Calculated properties

CsO4PaRb2 (C2/m, #12) / r²SCAN / electron effective mass along [010] 1.1 m_0 / electron effective mass at 22° from [10−1] 1.7 m_0 / electron effective mass at 10° from [101] 5.3 m_0
tetragonal Ag2CdI4 (I-42m, #121) / r2SCAN+rVV10 / conduction-band effective mass parallel to the ab plane 0.26 m_0 / m_e* along c 0.31 m_0
C10S2Cl6 (Pc) / r2SCAN+rVV10 / electron effective mass along [010] 2.6 m_0 / electron mass 13° off the c-axis 5.5 m_0 / electron effective mass at 13° from the normal to the bc plane 20 m_0
Cu3La6O16Sr2Ti (Cmmm, #65) / r²SCAN / conduction-band effective mass along a 0.70 m_0